optB88-vdW//rev-vdW-DF2 gives Al(CH3CH(CH2)CH3)2I adsorbed on Al/Cu-terminated θ-CuAl2(101) (remark: the same calculation in rev-vdW-DF2 missed its lab check on binding energies; some starts fell apart, so it may be short-lived) a ΔG<sub>ads</sub> (harmonic approximation, 200 °C, 10 Pa) of -0.16 eV, a ΔG<sub>ads</sub> (harmonic approximation, 300 °C, 10 Pa) of 0.12 eV and a ΔG<sub>ads</sub> (harmonic approximation, 400 °C, 10 Pa) of 0.41 eV.